Relaxed structures from a DFT study of these cases:
- an N dangling bond (backed by two Si and one Ga) with Se in place of the N near the interface of Si3N4 on the polar faces of Al0.25Ga0.75N
- an N dangling bond (backed by two Si and one Ga) near the interface of Si3N4 on the polar faces of Al0.25Ga0.75N

They can include metastable forms and reference structures, such as a clean host or a free molecule. Learned potentials proposed many of the starting structures, and made any amorphous part.

A periodic cell (Al20Ga55H20N145SeSi50), relaxed in HSE06:
291
Lattice="11.4786 0 0 -0.4415 11.4701 0 -0.3003 -0.2072 23.7841" pbc="T T T"
H 7.288 10.317 0.018
N 10.197 1.205 0.477
N 0.037 6.633 0.536
N 9.171 4.41 0.678
N 6.992 1.983 0.796
N 3.832 2.72 0.831
N 0.75 3.524 0.838
N 6.09 5.03 0.762
N 2.123 8.901 0.834
N 10.562 9.683 0.82
N 4.305 11.08 0.771
N 8.304 7.374 0.916
N 5.243 8.043 0.906
N 1.636 0.418 0.951
N 3.1 5.807 0.954
N 7.47 10.423 1.003
Ga 8.742 2.501 1.242
Ga 10.139 7.86 1.328
Al 9.25 10.97 1.313
Ga 6.538 0.277 1.418
Ga 3.363 0.898 1.428
Al 0.406 1.68 1.353
Ga 5.687 3.194 1.391
Ga 10.95 4.874 1.391
Ga 7.832 5.575 1.438
Al 4.763 6.269 1.447
Ga 1.788 7.052 1.366
Al 0.839 10.19 1.412
Ga 2.579 4.098 1.454
Ga 6.985 8.632 1.537
Ga 3.899 9.33 1.484
N 8.792 2.515 3.247
N 9.227 10.936 3.229
N 0.358 1.756 3.266
N 5.661 3.322 3.349
N 10.963 4.845 3.301
N 10.103 7.839 3.286
N 0.862 10.073 3.319
N 6.526 0.204 3.364
N 3.495 0.956 3.372
N 2.576 4.054 3.399
N 7.824 5.544 3.359
N 4.826 6.327 3.366
N 1.734 7.11 3.361
N 6.947 8.611 3.444
N 3.897 9.319 3.408
Ga 1.689 0.446 3.9
Ga 10.098 1.241 3.931
Ga 6.996 2.014 3.915
Ga 9.203 4.287 3.941
Al 3.042 5.828 3.912
Ga 10.548 9.645 3.919
Ga 3.904 2.754 3.981
Ga 0.804 3.521 3.955
Al 6.088 5.054 3.968
Ga -0.031 6.604 3.982
Ga 8.33 7.337 3.964
Al 5.213 8.076 4.002
Al 2.141 8.85 3.984
Ga 7.452 10.433 3.958
Ga 4.342 11.141 4.021
N 3.001 5.838 5.84
N 1.699 0.458 5.87
N 10.097 1.225 5.883
N 6.985 1.957 5.884
N 3.896 2.747 5.923
N 0.777 3.543 5.908
N 9.253 4.298 5.889
N 6.107 5.038 5.853
N -0.027 6.55 5.929
N 8.335 7.35 5.896
N 5.189 8.122 5.88
N 2.168 8.844 5.883
N 10.538 9.643 5.869
N 7.42 10.449 5.909
N 4.365 11.124 5.97
Al 6.542 0.214 6.507
Ga 0.393 1.734 6.532
Ga 8.757 2.499 6.492
Ga 5.669 3.255 6.527
Ga 2.571 4.048 6.513
Al 10.983 4.795 6.514
Ga 7.874 5.55 6.49
Ga 4.774 6.314 6.507
Al 1.724 7.088 6.481
Ga 10.113 7.859 6.508
Ga 6.974 8.631 6.479
Al 3.896 9.359 6.512
Ga 0.842 10.142 6.519
Ga 9.211 10.911 6.521
Ga 3.454 0.96 6.552
N 6.525 0.221 8.406
N 8.749 2.504 8.429
N 10.989 4.778 8.41
N 7.828 5.542 8.427
N 1.728 7.089 8.373
N 10.106 7.882 8.442
N 6.941 8.602 8.417
N 3.926 9.323 8.403
N 3.425 0.996 8.515
N 0.431 1.697 8.497
N 5.633 3.277 8.487
N 2.614 4.003 8.473
N 4.826 6.305 8.467
N 0.865 10.185 8.484
N 9.212 10.904 8.476
Ga 10.096 1.252 9.044
Ga 9.198 4.301 9.031
Al 6.108 5.026 9.048
Ga -0.035 6.587 9.015
Ga 8.313 7.348 9.001
Al 5.221 8.079 9.018
Ga 7.398 10.392 9.015
Al 1.719 0.445 9.148
Ga 6.983 1.99 9.086
Al 3.898 2.753 9.095
Ga 0.847 3.51 9.117
Ga 3.023 5.808 9.085
Ga 2.159 8.851 9.1
Ga 10.585 9.658 9.113
Ga 4.31 11.129 9.056
N 6.13 4.994 10.944
N -0.013 6.624 10.94
N 8.342 7.37 10.91
N 5.207 8.075 10.906
N 10.083 1.308 10.976
N 3.902 2.76 10.996
N 9.194 4.296 10.961
N 2.965 5.835 11.034
N 7.391 10.389 10.959
N 4.264 11.043 10.999
N 1.684 0.442 11.076
N 7.041 1.969 11.064
N 0.823 3.493 11.112
N 2.18 8.801 11.073
N 10.596 9.703 11.097
Ga 9.164 10.972 11.446
Ga 10.97 4.855 11.526
Ga 6.979 8.585 11.547
Ga 6.47 0.159 11.598
Al 0.354 1.706 11.622
Al 8.793 2.554 11.594
Ga 5.669 3.223 11.621
Ga 7.863 5.613 11.586
Ga 4.782 6.265 11.554
Ga 10.101 7.883 11.579
Al 3.927 9.259 11.597
Ga 3.472 0.961 11.696
Al 1.67 7.066 11.675
Ga 2.602 4.053 11.778
Ga 0.941 10.109 11.855
H 0.23 1.538 13.201
H 3.685 1.149 13.288
N 5.998 0.038 13.429
N 8.933 2.96 13.406
N 6.961 8.272 13.439
N 10.801 5.207 13.458
N 8.081 5.785 13.504
N 5 6.1 13.452
N 1.388 7.166 13.547
N 9.989 7.819 13.476
N 4.048 8.686 13.556
N 5.549 3.145 13.731
N 2.935 4.278 13.66
N 1.556 9.843 13.847
Se 8.909 11.125 13.825
H 6.521 3.389 13.947
H -0.018 4.541 13.887
Si 9.159 4.587 13.934
H 4.257 9.621 13.94
Si 8.393 7.435 14.006
Si 5.48 7.608 14.041
Si -0.219 6.855 14.114
Si 4.533 4.657 14.216
H 0.438 2.646 14.327
Si 2.374 8.357 14.324
Si 5.529 1.373 14.456
Si 6.82 11.173 14.518
Si 8.805 1.822 14.672
N 0.544 3.397 15.018
Si 2.165 3.91 15.129
N 7.22 1.385 15.152
Si 0.917 10.619 15.17
N 1.504 0.833 15.403
N 9.201 4.312 15.601
N 3.366 2.748 15.712
N 8.465 7.9 15.714
N 10.736 10.631 15.668
N 4.624 0.474 15.801
N 5.689 7.638 15.756
N 6.483 10.167 15.813
N 10.089 1.859 15.86
N 4.685 4.843 15.95
N -0.391 6.816 15.871
N 2.808 8.056 16.016
Si 10.628 3.475 16.054
Si -0.11 0.798 16.202
Si 2.999 1.194 16.17
H 9.005 5.086 16.221
N 1.933 5.263 16.255
Si 7.017 8.599 16.299
Si 4.373 7.924 16.747
Si 9.81 7.628 16.758
N 1.367 10.083 16.82
Si 5.224 10.866 16.82
H 6.391 2.052 16.928
Si 4.522 3.355 16.851
Si 0.485 5.775 17.013
Si 3.425 5.405 17.059
Si -0.28 10.217 17.255
N 4.253 9.551 17.43
N 11.064 4.245 17.485
Si 2.536 9.15 17.496
N 5.678 2.37 17.588
H 6.811 6.07 17.7
N 2.583 1.385 17.812
N 10.35 8.923 17.839
N -0.109 0.339 17.94
N 9.4 6.464 17.944
N 6.835 0.13 18.044
N 4.041 6.709 17.959
N 7.091 8.778 18.015
N 3.486 4.022 18.068
H 2.032 0.648 18.221
N 0.61 6.754 18.454
H 8.728 2.164 18.597
Si 7.933 6.015 18.652
Si 7.365 10.372 18.741
Si 2.664 2.754 18.814
Si 10.062 3.908 18.924
Si 5.902 1.294 19.018
N 9.65 2.227 19.015
N 8.354 4.449 19.198
Si 10.566 6.535 19.231
N 2.107 8.844 19.221
Si 10.362 0.7 19.317
N 8.97 10.685 19.375
Si 10.105 9.309 19.523
Si 6.498 8.135 19.575
Si 4.267 6.288 19.679
N 4.974 -0.049 19.816
N 1.288 3.043 19.839
Si 1.599 7.268 19.811
N 10.926 5.001 19.946
N 3.803 2.315 19.997
N 5.42 4.918 20.032
N 2.562 5.866 20.144
N 7.493 6.87 20.107
N 4.891 7.933 20.128
N 6.395 2.501 20.226
N 9.893 7.782 20.192
N 6.632 9.763 20.176
Si 7.101 4.075 20.293
N 2.136 0.326 20.374
Si 1.119 4.67 20.48
N -0.029 9.896 20.48
Si 1.716 10.07 20.45
Si 4.893 3.381 20.619
Si 3.768 0.748 20.66
Si 4.781 9.75 20.659
Si 1.127 1.607 20.918
N 10.99 0.939 21.028
H -0.381 10.713 20.991
Si 8.684 7.378 21.331
N 0.693 7.367 21.417
H 0.152 8.229 21.368
N 3.142 9.897 21.533
Si 7.26 10.1 21.772
N 8.372 0.283 22.028
N 7.345 4.332 22.033
N 0.767 4.834 22.192
N 9.536 6.034 22.223
N 8.192 8.748 22.183
N 4.07 0.951 22.336
N 4.509 3.655 22.274
N 5.531 10.16 22.259
H 7.567 0.829 22.351
Si 9.809 1.26 22.391
N 1.669 2.307 22.402
N 10.105 3.04 22.389
H 5.467 6.149 22.396
Si -0.176 6.242 22.5
Si 8.954 4.409 22.691
Si 5.763 4.759 22.793
Si 4.053 10.839 22.808
Si 3.421 2.423 22.896
Si 0.365 3.354 22.9
H 1.891 8.679 23.599
H 10.21 9.457 23.582
H 7.951 7.331 23.692
H 4.973 7.884 23.671

A periodic cell (Al20Ga55H20N145SeSi50), relaxed in HSE06:
291
Lattice="11.4786 0 0 -0.4415 11.4701 0 -0.3003 -0.2072 23.7841" pbc="T T T"
H 7.294 10.313 0.017
N 10.198 1.203 0.477
N 0.037 6.632 0.535
N 9.171 4.408 0.678
N 6.992 1.981 0.793
N 3.832 2.719 0.831
N 0.75 3.523 0.837
N 6.091 5.029 0.763
N 2.124 8.899 0.834
N 10.564 9.682 0.819
N 4.306 11.079 0.771
N 1.637 0.417 0.948
N 8.305 7.373 0.916
N 5.244 8.042 0.906
N 3.101 5.807 0.951
N 7.471 10.421 1.003
Ga 8.742 2.499 1.243
Ga 10.14 7.859 1.329
Al 9.252 10.968 1.313
Ga 6.539 0.275 1.417
Ga 3.363 0.896 1.428
Al 0.407 1.679 1.353
Ga 5.688 3.192 1.392
Ga 10.95 4.872 1.391
Ga 7.833 5.574 1.439
Al 4.763 6.269 1.448
Ga 1.789 7.051 1.366
Al 0.841 10.189 1.412
Ga 2.58 4.097 1.454
Ga 6.986 8.631 1.537
Ga 3.901 9.329 1.485
N 8.793 2.514 3.246
N 9.23 10.934 3.228
N 0.361 1.755 3.265
N 5.663 3.321 3.348
N 10.965 4.844 3.301
N 10.105 7.837 3.285
N 0.865 10.072 3.318
N 6.528 0.203 3.362
N 3.497 0.955 3.372
N 2.578 4.053 3.398
N 7.826 5.543 3.359
N 4.827 6.325 3.366
N 1.736 7.109 3.361
N 6.949 8.609 3.443
N 3.899 9.318 3.408
Ga 1.692 0.444 3.901
Ga 10.1 1.24 3.93
Ga 6.998 2.012 3.916
Ga 9.204 4.285 3.942
Al 3.044 5.827 3.914
Ga 10.551 9.643 3.919
Ga 3.906 2.753 3.981
Ga 0.806 3.52 3.955
Al 6.09 5.053 3.968
Ga -0.029 6.603 3.982
Ga 8.332 7.337 3.965
Al 5.215 8.075 4.004
Al 2.143 8.849 3.986
Ga 7.454 10.431 3.957
Ga 4.344 11.139 4.021
N 3.003 5.837 5.84
N 1.703 0.455 5.87
N 10.101 1.224 5.88
N 6.988 1.956 5.884
N 3.899 2.745 5.922
N 0.78 3.542 5.907
N 9.256 4.297 5.888
N 6.11 5.038 5.853
N -0.024 6.549 5.929
N 8.338 7.349 5.896
N 5.191 8.121 5.881
N 2.172 8.842 5.884
N 10.542 9.641 5.867
N 7.422 10.448 5.906
N 4.368 11.122 5.969
Al 6.545 0.211 6.507
Ga 0.397 1.732 6.53
Ga 8.761 2.497 6.492
Ga 5.671 3.254 6.527
Ga 2.574 4.047 6.512
Al 10.986 4.794 6.513
Ga 7.877 5.55 6.491
Ga 4.777 6.314 6.508
Al 1.727 7.087 6.482
Ga 10.117 7.858 6.51
Ga 6.977 8.63 6.48
Al 3.899 9.359 6.515
Ga 0.844 10.141 6.521
Ga 9.214 10.908 6.518
Ga 3.459 0.957 6.555
N 6.528 0.218 8.402
N 8.755 2.502 8.428
N 10.993 4.778 8.409
N 7.832 5.541 8.427
N 1.731 7.088 8.374
N 10.11 7.881 8.445
N 6.946 8.601 8.417
N 3.931 9.325 8.407
N 3.432 0.993 8.518
N 0.438 1.695 8.492
N 5.635 3.279 8.485
N 2.618 4.003 8.472
N 4.83 6.306 8.468
N 0.868 10.184 8.484
N 9.216 10.901 8.466
Ga 10.103 1.243 9.042
Ga 9.201 4.299 9.03
Al 6.112 5.027 9.047
Ga -0.031 6.586 9.018
Ga 8.317 7.348 9.002
Al 5.226 8.079 9.019
Ga 7.404 10.394 9.018
Al 1.725 0.443 9.148
Ga 6.986 1.988 9.078
Al 3.901 2.751 9.093
Ga 0.85 3.508 9.112
Ga 3.027 5.807 9.085
Ga 2.163 8.85 9.101
Ga 10.585 9.661 9.117
Ga 4.319 11.129 9.067
N 6.134 4.997 10.945
N -0.008 6.618 10.947
N 8.347 7.368 10.913
N 5.212 8.075 10.906
N 10.096 1.297 10.963
N 7.041 1.971 11.047
N 3.903 2.758 10.995
N 9.197 4.296 10.961
N 2.97 5.834 11.033
N 7.391 10.39 10.954
N 4.277 11.044 11.016
N 1.693 0.439 11.075
N 0.828 3.494 11.106
N 2.185 8.799 11.075
N 10.6 9.701 11.095
Ga 10.975 4.848 11.518
Ga 6.986 8.592 11.547
Ga 9.158 10.967 11.493
Ga 6.486 0.165 11.614
Al 0.358 1.704 11.617
Al 8.798 2.528 11.573
Ga 5.672 3.222 11.612
Ga 7.864 5.615 11.586
Ga 4.786 6.269 11.553
Ga 10.107 7.887 11.577
Al 3.933 9.258 11.597
Ga 3.478 0.96 11.7
Al 1.676 7.064 11.676
Ga 2.604 4.051 11.772
Ga 0.941 10.107 11.851
H 0.273 1.573 13.198
H 3.694 1.151 13.293
N 8.926 2.957 13.355
N 6.97 8.258 13.429
N 6.07 0.117 13.453
N 10.805 5.195 13.483
N 8.09 5.787 13.527
N 4.996 6.111 13.454
N 10 7.807 13.471
N 1.397 7.159 13.552
N 4.061 8.695 13.555
N 5.535 3.17 13.72
N 2.926 4.286 13.657
N 1.568 9.834 13.849
Se 8.953 11.17 13.824
H 6.507 3.422 13.918
H -0.009 4.524 13.894
Si 9.169 4.574 13.868
H 4.265 9.627 13.948
Si 8.403 7.45 14.008
Si 5.492 7.617 14.037
Si -0.212 6.858 14.116
Si 4.524 4.67 14.21
H 0.447 2.624 14.325
Si 2.389 8.352 14.323
Si 5.527 1.408 14.471
Si 6.909 11.285 14.544
Si 8.727 2.166 14.867
N 0.548 3.382 15.015
Si 2.168 3.911 15.126
N 7.204 1.484 15.228
Si 0.927 10.595 15.177
N 1.496 0.813 15.408
N 9.091 4.015 15.531
N 3.36 2.743 15.708
N 5.708 7.664 15.749
N 8.471 7.918 15.712
N 10.752 10.573 15.689
N 4.621 0.481 15.803
N 6.515 10.22 15.802
N 10.107 1.819 15.909
N 4.674 4.845 15.948
N -0.408 6.803 15.868
N 2.825 8.044 16.016
Si 10.679 3.412 16.079
Si -0.116 0.739 16.207
Si 2.991 1.187 16.17
H 8.62 4.59 16.218
N 1.921 5.258 16.256
Si 7.03 8.643 16.282
Si 4.393 7.925 16.743
Si 9.801 7.624 16.761
N 1.395 10.076 16.831
Si 5.235 10.877 16.808
H 6.366 2.047 16.929
Si 4.507 3.356 16.854
Si 0.476 5.783 17.009
Si 3.416 5.413 17.058
Si -0.25 10.185 17.277
N 4.274 9.552 17.424
N 11.024 4.27 17.465
Si 2.561 9.143 17.503
N 5.663 2.377 17.597
H 6.812 6.065 17.693
N 2.574 1.39 17.811
N 9.395 6.462 17.948
N 10.363 8.902 17.856
N -0.094 0.31 17.953
N 4.047 6.711 17.957
N 7.095 8.791 18.007
N 6.836 0.141 18.051
N 3.473 4.027 18.066
H 2.015 0.655 18.218
N 0.61 6.748 18.454
H 8.709 2.155 18.672
Si 7.931 6.018 18.652
Si 7.364 10.38 18.742
Si 2.658 2.756 18.814
Si 10.05 3.907 18.929
Si 5.895 1.295 19.021
N 9.662 2.223 19.012
N 8.342 4.441 19.188
Si 10.563 6.54 19.232
N 2.114 8.839 19.224
Si 10.37 0.689 19.319
N 8.97 10.683 19.381
Si 10.102 9.305 19.531
Si 6.497 8.141 19.565
Si 4.269 6.29 19.678
N 4.968 -0.049 19.817
N 1.277 3.041 19.834
Si 1.601 7.265 19.812
N 10.922 5 19.94
N 3.794 2.318 20
N 5.417 4.917 20.03
N 2.563 5.864 20.142
N 7.488 6.872 20.103
N 4.892 7.936 20.124
N 6.389 2.501 20.23
N 9.889 7.779 20.201
N 6.63 9.765 20.175
Si 7.092 4.076 20.294
N 2.134 0.323 20.375
Si 1.114 4.668 20.479
N -0.027 9.889 20.485
Si 1.718 10.067 20.453
Si 4.887 3.381 20.621
Si 3.763 0.749 20.661
Si 4.78 9.751 20.659
Si 1.125 1.604 20.919
N 10.991 0.931 21.033
H -0.377 10.706 20.998
Si 8.678 7.375 21.333
N 0.693 7.362 21.415
H 0.154 8.227 21.367
N 3.141 9.894 21.536
Si 7.256 10.1 21.772
N 8.37 0.282 22.03
N 7.343 4.334 22.031
N 0.762 4.832 22.189
N 9.534 6.03 22.223
N 8.185 8.745 22.184
N 4.068 0.951 22.336
N 4.506 3.655 22.275
N 5.53 10.161 22.258
H 7.567 0.827 22.359
Si 9.808 1.257 22.394
N 1.668 2.308 22.399
N 10.104 3.037 22.387
H 5.461 6.148 22.395
Si -0.179 6.241 22.5
Si 8.952 4.406 22.692
Si 5.761 4.758 22.795
Si 4.052 10.838 22.809
Si 3.42 2.422 22.897
Si 0.363 3.352 22.9
H 1.894 8.678 23.598
H 10.214 9.456 23.581
H 7.95 7.329 23.692
H 4.974 7.883 23.671
